First-principles data

Formula & Space group & System & Method & Adsorption energy of whole H2O in r2SCAN [eV] \\
\hline
BiRe2O6 & C2/c & (100) surface & r2SCAN & -0.78 \\